Simulation summary

formula  space group  theory  remark  calculated gap between filled and empty levels [eV]
Si35C34O  P3  HSE06  doubtful  0.617